{"formula": "Fr2SeBr6", "sg": "Fm-3m, cubic", "xc": "r2SCAN with spin-orbit coupling", "energy separation between the valence-band maximum and the split-off band in r2SCAN [eV]": 0.250, "valence-band-edge spin splitting calculated with r²SCAN [meV]": 0.000, "r2SCAN-calculated Rashba SOC parameter α of the VB edge [eV Å]": 0.00, "r²SCAN spin-splitting energy ΔE at the CBM [meV]": 0.000, "r2SCAN Rashba coefficient αR at the CBM [eV Å]": 0.00}
{"formula": "Cs3TaS4", "sg": "I-43m", "xc": "r2SCAN with spin-orbit coupling", "energy separation between the valence-band maximum and the split-off band in r2SCAN [eV]": 0.031, "valence-band-edge spin splitting calculated with r²SCAN [meV]": 0.000, "r²SCAN spin-splitting energy ΔE at the CBM [meV]": 1, "valley splitting at the valence band maximum (r2SCAN) [meV]": 0.000}
{"formula": "Cu2CdHfTe4", "sg": "P-42m", "xc": "r2SCAN with spin-orbit coupling", "energy separation between the valence-band maximum and the split-off band in r2SCAN [eV]": 0.240, "valence-band-edge spin splitting calculated with r²SCAN [meV]": 0.000, "r2SCAN-calculated Rashba SOC parameter α of the VB edge [eV Å]": 0.02, "r²SCAN spin-splitting energy ΔE at the CBM [meV]": 26, "r2SCAN Rashba coefficient αR at the CBM [eV Å]": 0.41}
{"formula": "1T-titanium disulfide", "xc": "r2SCAN with spin-orbit coupling", "energy separation between the valence-band maximum and the split-off band in r2SCAN [eV]": 0.110, "valence-band-edge spin splitting calculated with r²SCAN [meV]": 0.000, "r2SCAN-calculated Rashba SOC parameter α of the VB edge [eV Å]": 0.00, "r²SCAN spin-splitting energy ΔE at the CBM [meV]": 0.000, "r2SCAN Rashba coefficient αR at the CBM [eV Å]": 0.00}
{"formula": "YSiTe3", "sg": "R-3, rhombohedral", "xc": "r2SCAN with spin-orbit coupling", "energy separation between the valence-band maximum and the split-off band in r2SCAN [eV]": 0.782, "valence-band-edge spin splitting calculated with r²SCAN [meV]": 0.000, "r2SCAN-calculated Rashba SOC parameter α of the VB edge [eV Å]": 0.00, "r²SCAN spin-splitting energy ΔE at the CBM [meV]": 0.000, "r2SCAN Rashba coefficient αR at the CBM [eV Å]": 0.00}
{"formula": "ordered Mg0.5Zn0.5Se", "sg": "I-42d, tetragonal", "xc": "r2SCAN with spin-orbit coupling", "energy separation between the valence-band maximum and the split-off band in r2SCAN [eV]": 0.370, "valence-band-edge spin splitting calculated with r²SCAN [meV]": 0.000, "r2SCAN-calculated Rashba SOC parameter α of the VB edge [eV Å]": 0.01, "r²SCAN spin-splitting energy ΔE at the CBM [meV]": 0.000, "r2SCAN Rashba coefficient αR at the CBM [eV Å]": 0.00}
{"formula": "GaAlP2", "sg": "P-4m2", "xc": "r2SCAN with spin-orbit coupling", "energy separation between the valence-band maximum and the split-off band in r2SCAN [eV]": 0.070, "valence-band-edge spin splitting calculated with r²SCAN [meV]": 0.000, "r2SCAN-calculated Rashba SOC parameter α of the VB edge [eV Å]": 0.01, "r²SCAN spin-splitting energy ΔE at the CBM [meV]": 3, "valley splitting at the valence band maximum (r2SCAN) [meV]": 0.000}
{"formula": "ZnLi2GeSe4", "sg": "I-4, tetragonal", "xc": "r2SCAN with spin-orbit coupling", "energy separation between the valence-band maximum and the split-off band in r2SCAN [eV]": 0.383, "valence-band-edge spin splitting calculated with r²SCAN [meV]": 3, "r2SCAN-calculated Rashba SOC parameter α of the VB edge [eV Å]": 0.14, "single-axis spin fraction at the valence band edge in r²SCAN [%]": 50, "overall weight of one spin axis in the VB-edge spin texture with the r2SCAN meta-GGA [%]": 50}
{"formula": "Rb2NiBr6", "sg": "Fm-3m", "xc": "r2SCAN with spin-orbit coupling", "energy separation between the valence-band maximum and the split-off band in r2SCAN [eV]": 0.282, "valence-band-edge spin splitting calculated with r²SCAN [meV]": 0.000, "r2SCAN-calculated Rashba SOC parameter α of the VB edge [eV Å]": 0.00, "r²SCAN spin-splitting energy ΔE at the CBM [meV]": 0.000, "r2SCAN Rashba coefficient αR at the CBM [eV Å]": 0.00}
{"formula": "GaInCdTe4", "sg": "I-4, tetragonal", "xc": "r2SCAN with spin-orbit coupling", "energy separation between the valence-band maximum and the split-off band in r2SCAN [eV]": 0.826, "valence-band-edge spin splitting calculated with r²SCAN [meV]": 0.000, "r2SCAN-calculated Rashba SOC parameter α of the VB edge [eV Å]": 0.11, "r²SCAN spin-splitting energy ΔE at the CBM [meV]": 0.000, "r2SCAN Rashba coefficient αR at the CBM [eV Å]": 0.16}
{"formula": "IrAg2LiF6", "sg": "R-3, rhombohedral", "xc": "r2SCAN with spin-orbit coupling", "energy separation between the valence-band maximum and the split-off band in r2SCAN [eV]": 0.701, "valence-band-edge spin splitting calculated with r²SCAN [meV]": 0.000, "r2SCAN-calculated Rashba SOC parameter α of the VB edge [eV Å]": 0.00, "r²SCAN spin-splitting energy ΔE at the CBM [meV]": 0.000, "r2SCAN Rashba coefficient αR at the CBM [eV Å]": 0.00}